Within B3LYP-D4/C-PCM with no outer waters, [Si(C2O4)(OH)3]⁻ dissolved in water (trigonal bipyramidal, singlet, ligand bound by 2 carboxyl O; ligand, in any protonation state: oxalate) is found to have a bond distance from silicon to the nearest carboxyl oxygen of the ligand of 1.761 Å, a largest distance from Si to a coordinated carboxyl O atom of 1.890 Å, a shortest bond distance r(Si–OH) of 1.661 Å and a longest Si–O(hydroxide) bond length of 1.704 Å.